First-principles data

## vanadium(IV) telluride (VTe2) in #164
HISS results
magnetization M: 0.53 μ_B/atom

## α-Sr2VO4 in I4/mmm
MGGAC results
magnetization M: 0.14 μ_B/atom

## Ni6Cu5Al in #71, +1% uniaxial strain along [010]
DFT (PBEsol) results
average DOS within approximately ±0.4 eV of the Fermi level: 1.095 states/eV per atom
energy difference ΔE with respect to the unstrained lattice: 0.242 meV per atom
uniaxial tensile stress (negative in compression): 0.747 GPa

## PbZn3S3Te in #160
TASK results
calculated band gap Eg: 1.07 eV